[r2SCAN] α-Al2O3 (R-3c), La on Al's site next to a vacancy of Al, charge -3 (remark: such values missed their lab check): initial-state chemical shift of the oxygen 1s binding energy for one atom 1.1 Å from the centre of the defect, referenced to the perfect lattice = -1.55 eV, initial-state chemical shift of the oxygen 1s binding energy for one atom 1.8 Å from the centre of the defect, referenced to the perfect lattice = -1.21 eV, initial-state chemical shift of the oxygen 1s binding energy for one atom 2.1 Å from the centre of the defect, referenced to the perfect lattice = -1.28 eV, initial-state chemical shift of the oxygen 1s binding energy for one atom 2.2 Å from the centre of the defect, referenced to the perfect lattice = -1.16 eV, initial-state chemical shift of the oxygen 1s binding energy for one atom 2.5 Å from the centre of the defect, referenced to the perfect lattice = -1.30 eV, initial-state chemical shift of the oxygen 1s binding energy for one atom 2.8 Å from the centre of the defect, referenced to the perfect lattice = -1.11 eV